Computed values

According to rVV10, GeBi2Sb2Se7 (P3m1, No. 156) ((0001) in-plane biaxial strain of -0.5%) has a lattice constant a of 4.139 Å, a lattice constant c of 22.66 Å, a density of 6.358 g/cm³, a mean distance to the nearest neighbour of 2.890 Å, a shortest distance from Sb to its first shell of neighbours of 2.850 Å and a longest distance from Sb to its first shell of neighbours of 3.070 Å.
According to DFT (PBE), Mg2Cd3ZnTe6 (C222, No. 21) (+1% strain along the [100] axis, no transverse cell relaxation) has a calculated smallest direct gap of 1.129 eV.
As measured, Fe3Ge (Pm-3m) has a = 3.66 Å (cubic L1_2 (ε1)). At the DFT (PBEsol) level, L12 Fe3Ge shows a density of 8.662 g/cm³, a mean distance to the nearest neighbour of 2.534 Å, a lattice constant a of 3.584 Å and a mean distance from the Fe site to its 12 nearest neighbours of 2.534 Å.
According to hybrid DFT (HSE06), MgSr2TeO6 (Fm-3m, No. 225) (in the MgBa2TeO6 lattice) has a calculated band gap of 3.80 eV.